Within r2SCAN on r2SCAN+rVV10 geometries, a Mo atom (bonded to 2 O and 2 Cl, and to 2 O of the surface) of intact adsorbed MoO2Cl2 on hydroxylated (-111) facet of m-HfO2 bearing 2.3 terminal and 2.3 bridging OH groups plus 2.3 adsorbed H2O per nm² (coverage = 0.76/nm2) (remark: a bond of the surface opens; less sure, as electrons probably drifted into a level that the hole pulls down) is found to have a final-state partial charge on Mo from Bader analysis, including the charge of the core hole of 2.29 e and a core-hole-induced increase in the adsorbate's Bader electron count (overestimates CT) of 0.52.